Calculated properties

NiGe₄ [#139] by r2SCAN => electrons per atom (filled shells, Ni 3d) 8.9, band centre from the Fermi level (filled shells, Ni 3d) -2.82 eV, electrons per atom (filled shells, Ge 4s) 1.5, band centre from the Fermi level (filled shells, Ge 4s) -8.73 eV, electrons per atom (filled shells, Ge 4p) 2.6, band centre from the Fermi level (filled shells, Ge 4p) -4.27 eV